According to r2SCANh, ordered Mg0.6Hg0.4Se (C2) has an electronic dielectric constant of 5.67, a lowest optical phonon frequency at Γ of 31 1/cm and a highest Γ-point phonon frequency including LO–TO splitting of 318 1/cm. At the DFT-r2SCAN level, the (113) surface of Ni8Ir3 (C2/m) shows a surface energy per unit area of 2.1 J m⁻².